Q: What does DFT (r2SCAN) give for a freestanding 1.8-nm-thick (111)-oriented thin film of rhodium aluminide in Pm-3m, cubic (21 atomic planes thick, aluminum outermost on each side) (remark: this method missed its lab check on elements' work functions)?
A: The work function Φ is 4.69 eV.

Task: estimate the LAK + defect scattering theory result for Rh substituting for Sc in an off-center position in scandium trialuminide in Pm-3m, cubic (remark: not checked against measurements).
Answer: specific residual resistivity (dilute limit) 27.5 μΩ cm per at.%

Q: What does LAK give for BaGe<sub>3</sub> in P6<sub>3</sub>/mmc, hexagonal (crystal structure from r2SCAN)?
A: The ρ₀λ product along a (constant mean free path approximation) is 43.6 ×10⁻¹⁶ Ω m², the ρλ along the c axis at constant λ is 8.17 ×10⁻¹⁶ Ω m² and the ρ×λ figure of merit (constant mean free path, from the isotropic average of the conductivity tensor) is 17.8 ×10⁻¹⁶ Ω m².

Q: What does ωB97M-V//ωB97X-D3(BJ) give for the gas-phase dissociation HfCp2(OH)⁺ → HfCp2 + OH⁺ (remark: not checked against measurements; a ground state's spin is unsure)?
A: The fragmentation energy at 0 K is 13.08 eV.

Q: What does rev-vdW-DF2 give for MoBr<sub>3</sub> adsorbed on Mo(110) with an I precoverage of 5.3 nm⁻² (surface cell area 1.12 nm²) (remark: the layer rearranges into a higher form than its reference, and a lower one may exist)?
A: The net Bader charge of the adsorbate is -0.74 e, the ΔΦ<sub>ads</sub> is 0.80 eV and the largest harmonic frequency of the adsorbed species is 230 cm-1.

Task: estimate the HSE06 (partly with r2SCAN force constants) + T-matrix and Boltzmann transport result for a substitutional oxygen atom in carbon in Fd-3m, cubic (q = -1, S = 1/2, n<sub>def</sub> = 1 × 10²⁰ cm⁻³, no scattering by free electrons or holes) (remark: the same calculation in r2SCAN missed its lab check on dopants that give free carriers; leaves out scattering by the defect's spin or reorientation; rough, as its spin state depends on the k-points).
Answer: average phonon-defect scattering rate at 4 THz 0.43 ns⁻¹, average phonon-defect scattering rate at 6 THz 2.9 ns⁻¹, average phonon-defect scattering rate at 8 THz 17 ns⁻¹, average phonon-defect scattering rate at 12 THz 180 ns⁻¹, average phonon-defect scattering rate at 16 THz 140 ns⁻¹ and average phonon-defect scattering rate at 24 THz 110 ns⁻¹

Task: estimate the scalar-relativistic r2SCAN result for the Ge–W pair (neutral atoms, isolated) (lowest-energy electronic state found).
Answer: energy of the HOMO with the atoms 1.4 Å apart -4.28 eV, energy of the HOMO with the atoms 1.5 Å apart -4.73 eV, energy of the HOMO with the atoms 1.6 Å apart -4.78 eV, energy of the HOMO with the atoms 1.8 Å apart -4.55 eV, energy of the HOMO with the atoms 2 Å apart -4.59 eV and energy of the HOMO with the atoms 2.2 Å apart -4.78 eV

Task: estimate the DFT (PBEsol) result for H interstitial at the (112)[1-10] symmetric tilt GB in C11b WSi<sub>2</sub> (A = 0.82 nm² per solute) (remark: not checked against measurements).
Answer: ground-state-site segregation energy from an interstitial site in bulk WSi<sub>2</sub> (negative if energetically favourable) -1.10 eV

Task: estimate the BEEF-vdW on rescaled rev-vdW-DF2 geometries result for Sb in place of one Ru atom 3.0 Å below the Ru(10-10) surface (remark: the same calculation in rev-vdW-DF2 missed its lab check on pure metals).
Answer: formation energy of substitutional Sb at the Ru site relative to SbH<sub>3</sub>(g) − 3/2 H<sub>2</sub>(g) and Ru(s) -0.32 eV and E<sub>seg</sub> (vs. equivalent site 4.6 Å deep, negative when this site is preferred) 0.17 eV

Q: What does DFT (r2SCAN) give for a Ga atom (neighbours O at 1.81, 1.82 and 1.84 Å; nearest metal In at 3.03 Å; 2.0 Å from the defect) at an O vacancy (charge +1; the missing O was bonded to 2 In and 1 Ga; nearest metals In at 1.8 Å, Ga at 2.0 Å, Zn at 3.0 Å, In at 3.1 Å and Ga at 3.4 Å) in amorphous InGaZnO<sub>4</sub> with a low mass density of 4.75 g cm⁻³ (remark: not checked against measurements; a learned potential made the glass; this method's Ga and In couplings were 30 to 70% too small in two measured radicals; the isotropic part lacks core polarization; this form is never the stable one in HSE06)?
A: The isotropic ⁶⁹Ga hyperfine interaction A<sub>iso</sub> is 734 MHz, the ⁶⁹Ga principal hyperfine coupling (smallest in magnitude) is 681 MHz, the principal ⁶⁹Ga HFCC (middle in magnitude) is 682 MHz and the largest-magnitude principal component of the gallium-69 hyperfine interaction is 839 MHz.

Q: What does PBEsol on r2SCAN+rVV10 geometries give for a vacuum-separated HfO<sub>2</sub> (010) slab containing 6 cation planes and constructed from the non-centrosymmetric orthorhombic structure (space group Pca2_1) (polar axis [001], F-substituted surfaces, 1 O per 26 Å² on each face exchanged for 2 F apiece) (remark: not checked against measurements)?
A: The γ<sub>surf</sub> (mean of both faces, relative to the crystal and free HF and H2O at 0 K) is 0.44 J m-2, the excess energy over the bulk monoclinic (P21/c) polymorph and free HF and H<sub>2</sub>O molecules at 0 K is 179.3 meV per cation, the E(parent bulk) − E(monoclinic P21/c bulk) is 60.0 meV per cation, the oxygen-to-fluorine substitution energy of the bare film per O replaced by 2 F (reactant HF, byproduct H<sub>2</sub>O, negative if favorable) is -2.431 eV and the magnitude of the vacuum-level offset between the two faces is 0.01 eV.

Task: estimate the DFT (r2SCAN) result for a single C atom inserted into amorphous TiSi (mean over cells, at the highest saddle of the easiest endless path) (remark: a learned potential made the glass).
Answer: distance from C to the nearest host atom 1.85 Å and coordination number of C 4.3

Q: What does r2SCAN ΔSCF on HSE06 geometries give for a Si atom (bonded to 3 Si at 2.33 to 2.35 Å and 1 Ga at 2.36 Å; 1.4 Å into the Si from the interface) in a stack of coherently strained GaP on (001) silicon (remark: atoms' shifts narrowly missed their lab check; one small model of the interface; the frozen core made Si's shifts 12% too large in test molecules)?
A: The Si 2p XPS peak shift towards higher binding energy from the average position inside the elemental silicon is -0.22 eV.

Q: What does r2SCAN+rVV10 give for polar orthorhombic (Pca21) HfO<sub>2</sub> with Dy on 6.25% of the cation sites and compensating vacancies on 1.56% of the O sites (zero external stress, random alloy modelled by one Hf<sub>30</sub>Dy<sub>2</sub>O<sub>63</sub> SQS)?
A: The effective coordination of Dy atoms is 6.4, the average bond distance of Dy to its bonded neighbors is 2.267 Å, the effective coordination of Hf atoms is 6.7, the average bond distance of Hf to its bonded neighbors is 2.129 Å, the effective coordination of O atoms is 3.4 and the average bond distance of O to its bonded neighbors is 2.133 Å.

Q: What does r2SCAN on r2SCAN+rVV10 geometries give for Ga_Al at the 180° (10-10) domain wall in wurtzite AlN (inversion boundary IDB* with zigzag structure, defect with q = 0, periodic wall area 93 Å² per defect, wall moved without bending) (remark: not checked against measurements)?
A: The energy barrier for the DW to step through the point defect, easy direction of motion is 3.175 eV, the barrier to the wall stepping through the defect in the less favourable direction is 3.195 eV, the highest overall energy barrier for domain-wall motion past the defect in the easier direction is 3.243 eV, the maximum cumulative energy rise as the domain wall passes the defect, harder direction is 3.244 eV and the intrinsic domain-wall motion barrier (no defect) for the same wall area is 3.110 eV.

Task: estimate the B3LYP-D4/C-PCM result for the first intermediate in the aqueous cleavage of the Si-O bond of Si(OH)2-O in the ring Si(OH)2O(Si(OH)2O)3 (a cluster model of SiO2) by water (3 further explicit waters, in pure water, associative path; at this point: adduct).
Answer: silicon–oxygen separation along the bond to the leaving group 1.736 Å

Q: What does LC-ωPBE-D3(BJ)/SMD//B3LYP-D4 with no outer waters give for the aqueous conversion of [PbF(H2O)3]⁺ (distorted seesaw, singlet) to [PbF(H2O)2]⁺ (trigonal pyramidal, singlet) (balanced with H2O(l)) (remark: not checked against measurements)?
A: The standard Gibbs energy change at 25 °C is -2.9 kJ mol⁻¹.

Task: estimate the ωB97X-D3(BJ) result for gaseous GeF3I⁻ (doublet, anion of: trifluoroiodogermane).
Answer: ∠(F–Ge–I)_max 150 deg

Q: What does transition-state theory on optB88-vdW//r2SCAN+rVV10 give for the reaction O-H* + MoO2Cl2 → O-MoO2Cl* + HCl at a full inhibitor layer of iodoethane (bound by EtI + H* → C2H5* + HI; 4.5 per nm²) on non-crystalline Al<sub>2</sub>O<sub>3</sub> with 7.2 surface OH groups per square nanometer (surface cell area 1.11 nm², p = 10 Pa) (remark: not checked against measurements; a higher saddle may lie on the way; an unconfirmed saddle; one patch of a glass that a learned potential made; the slab has a lower form; with estimated vibrations)?
A: The Arrhenius activation energy for reaction from the adsorbed state (400 °C) is 0.50 eV, the log10 of the rate constant from the adsorbed state in s⁻¹ at 400 °C is 9.5, the log10 of the back-reaction rate constant in s⁻¹ at 400 °C is 12.5 and the lg of the reactive collision probability at the surface at 400 °C is -1.0.

Q: What does rev-vdW-DF2 give for the band of the Ge-H stretch of GeH bonded to Ge and two Si (one mode per cell) at the reacting site after the step AsH3(g) → AsH2* + H* (at the two atoms of one dimer (bare Ge and bare Ge)) on H/Si(001)-(2×1) (fully covered apart from the reacting sites) (cell area 2.4 nm²) (remark: the product may have lower forms)?
A: The band position (harmonic approximation) is 1974 cm-1.

Q: What does a mean-field microkinetic model on optB88-vdW//rev-vdW-DF2 (worse than guessing on published processes) give for thermal ALD of NiAl on Al/Ni-terminated NiAl(110) from NiCp(NO), then AlI3, then H2 (doses: 10 Pa for 2 s then 100 Pa for 10 s then 100 Pa for 10 s, with 5 s purges) (remark: this model missed its lab check; the model has no sink for the precursor's carbon, so any that stays limits growth; saturation is unsure, as dense layers rebuild the surface; no growth of NiAl, with solid Al2O3 favoured; that may be false, as this functional puts deposition too far uphill; not yet steady)?
A: The net GPC (Al, 400 °C) is 0.00 atoms/nm² and the net GPC (Ni, 400 °C) is 0.00 atoms/nm².

Task: estimate the ωB97X-D3(BJ) result for gaseous Ta(CF3)Cl4⁺ (doublet, cation of: tetrachloro(trifluoromethyl)tantalum).
Answer: stockholder (Hirshfeld) charge on Ta 0.68 e, net Hirshfeld charge on the CF3 ligand 0.15 e, charge on each chlorine atom by Hirshfeld partitioning 0.04 e, Hirshfeld spin population on the Ta atom 0.08, Hirshfeld α − β electron population of the CF₃ ligand 0.81 and Hirshfeld ρ<sub>s</sub> per Cl atom 0.03

Q: What does DD-PBE0 on r2SCAN geometries give for an extra K atom in fluorosilicate glass (SiOF) with 7% F (charge +1, Fermi level at mid-gap, mean over cells' lowest sites) (remark: not checked against measurements; the glass is a bond-switching model)?
A: The E<sub>sol</sub> vs. isolated K atom is -3.92 eV.

Task: estimate the DFT (PBEsol) result for wurtzite-type GaN with Sc substituting 41.7% of the cations in c-axis-oriented columns (relaxed lattice, Ga<sub>28</sub>Sc<sub>20</sub>N<sub>48</sub> simulation cell).
Answer: unit-cell dimension a 3.334 Å and unit-cell dimension along the c axis 5.163 Å